DFT results

| compound | symmetry | case | functional | remark | result |
|---|---|---|---|---|---|
| cubic PtMo2Ti | F-43m | - | PBEsol | - | lowest optical phonon at the zone centre (negative if imaginary) 117.2 cm⁻¹ |
| BiSbO3 | Pna21 | -1.5% uniaxial strain along [100] | PBEsol | without LO-TO splitting | highest zone-center phonon 636 cm-1 |
| Rh2CuAl2 | P3m1 | - | HSE06 | - | formation energy -0.66 eV/atom |
| orthorhombic FeTi2Hf | Immm | - | PBEsol | - | density of states within about 0.2 eV of the Fermi level 1.038 states/eV per atom; mean Fermi velocity 2.416 10⁵ m/s; shear modulus (Hill average) 66.37 GPa; Young's modulus (Hill average) 172.3 GPa; Poisson's ratio (Hill average) 0.298; longitudinal speed of sound in a polycrystal 5.130 km/s |